Calculated properties

According to PET-MAD-S 1.6+D3(BJ) (machine-learned potential), the Sb_As defect (next to 4 In) in ordered In0.75Ga0.25P0.25As0.75 [P1] (1 of 12 replaced) has a substitution energy of 0.67 eV.

According to r2SCAN, the V_Ti[0] defect in Cu4 Mg1 Ti1 [P4/mmm] (24-atom host supercell) (remark: doubtful) has a net spin moment of the cell of 1.333 μB.

According to r2SCAN, an ordered Zr0.5Ti0.5Si2(010) slab [P-1] (10.0 Å thick film) has a work function of 3.86 eV.

According to PBEsol, Ag1 Ca1 F3 [R3c] has a shear modulus (Hill average) of 16.47 GPa, a Young's modulus (Hill average) of 45.35 GPa, an elastic constant C11 of 102.4 GPa, an elastic constant C12 of 69.20 GPa and an elastic constant C13 of 51.45 GPa.

At the r2SCAN+D3(BJ) level, Al1 Sn1 Te1 [C2/m] shows a shear modulus (Hill average) of 16.23 GPa, a Young's modulus (Hill average) of 40.60 GPa and a Poisson's ratio (Hill average) of 0.251.

According to PBEsol, a neutral Ge-on-Si antisite (site 2 of 4) in Si4GeSn3 [P3m1] (32-atom cell) has a density of states within about 0.4 eV of the Fermi level of 0.105 states/eV per atom.

At the PBEsol level, Sc2Mn2Fe3CoC2 [Fmmm] shows an energy of mixing from ScMnCo2C and ScMnFe2C in the P4/mmm structure of -3.670 meV/atom, a shear modulus (Hill average) of 105.4 GPa, a Young's modulus (Hill average) of 269.5 GPa, a highest zone-centre vibration of the computed cell of 731.6 cm⁻¹, a Poisson's ratio (Hill average) of 0.279 and a longitudinal speed of sound in a polycrystal of 7.089 km/s.

According to MS0, a neutral Te-on-S antisite (site 1 of 4) in a sheet of Sb6S4Te5 (30-atom cell) (remark: doubtful) has an electron affinity of 4.13 eV.

According to rVV10, TiGaO3 [R3c] (remark: doubtful: it includes the strain energy of another functional's geometry) has a formation energy of -2.41 eV per atom.

At the SCAN+rVV10 level, the V_Ga[0] defect (site 3 of 6) in As2 Ga6 P3 Sb1 [Pmm2] (24-atom cell, chemical potentials of the pure elements) (remark: doubtful: it includes the strain energy of another functional's geometry) shows a formation energy of 4.06 eV.

According to r2SCAN, the Ti_In defect in Cl6 Cu2 In1 Tl1 [R-3] (1 of 4 replaced) has a net spin moment of the cell of 1 μB and a largest spin moment on one atom of 0.947 μB.

At the r2SCAN level, Cd1 Ge1 O4 Zn1 [Cmcm] shows a lattice constant a of 6.015 Å, a lattice constant b of 9.200 Å and a lattice constant c of 6.309 Å.

According to r2SCAN, the In_Te[0] defect in In7 Te1 [Fm-3m] (32-atom host supercell) has a mean outward shift of the defect site's first shell of neighbours of -0.050 Å and a largest shift of a host atom of 0.050 Å.

According to PBEsol, the V_Cu[0] defect in a sheet of copper sulfate (24-atom host supercell) has a height between the outermost atoms of 3.147 Å, a mean outward shift of the defect site's first shell of neighbours of 0.025 Å and a largest shift of a host atom of 0.384 Å.

At the r2SCAN+rVV10 level, Re substituting for Mn (site 1 of 3) in MnGa [R-3m] (1 in 13) (remark: doubtful: it includes the strain energy of another functional's geometry) shows a substitution energy of 0.39 eV.

At the r2SCAN level, Co1 Fe1 La2 O6 [R-3] shows a calculated band gap of 1.17 eV.